Computed values

Crystal & Symmetry & System & Functional & Result \\
\hline
cubic niobium metal (211) & No. 229 & Nb-terminated, with Nb beneath & DFT (r2SCAN) & change in distance of the outermost Nb atoms from the slab midplane on relaxation -0.21 Å \\
Y2Cr2C3 & C2/m & (100) surface, ending in half a plane of C over Y & DFT (r2SCAN) & change in distance of the outermost C atoms from the slab midplane on relaxation -0.22 Å \\